First-principles data

TbCr6Ge6 (space group Amm2) by r2SCAN => density of states at the Fermi level 0.33 per eV per atom
Na3MnV3S8 (space group R-3m) by r2SCAN => spontaneous magnetization 0.37 T
intermetallic TaMnCoRu (space group F-43m) by r2SCAN => volume-normalized absorption cross section of a small nanosphere in water (400–700 nm) 7.1 μm²/μm³, volume-normalized absorption cross section of a small nanosphere in water (700–1350 nm) 3.8 μm²/μm³
intermetallic YbPtGa (space group Pnma) by r2SCAN => Yb 5d PDOS at E_F (states/eV/Yb atom) 0.49, Yb 4f PDOS at E_F (states/eV/Yb atom) 1.28, Pt 5d PDOS at E_F (states/eV/Pt atom) 0.25, Ga 4s PDOS at E_F (states/eV/Ga atom) 0.046, Ga 4p PDOS at E_F (states/eV/Ga atom) 0.65